First-principles data

- Hf3NbCN2 (I4mm): HSEsol calculated bandgap energy 0.0 eV
- RuNi (R-3m): LDA calculated bandgap energy 0.0 eV
- stibnite Sb2S3 (Pnma), uniaxially strained by +2% along [001], zero transverse strain: HSE06+D3 calculated bandgap energy 1.9 eV; vs measured: unstrained Sb2S3 (antimonite, Pnma): band gap = 1.7 eV
- Fe2CoPtNi2 (P4mm), -2.4% biaxial strain parallel to (110), zero out-of-plane strain: optB88-vdW calculated bandgap energy 0.0 eV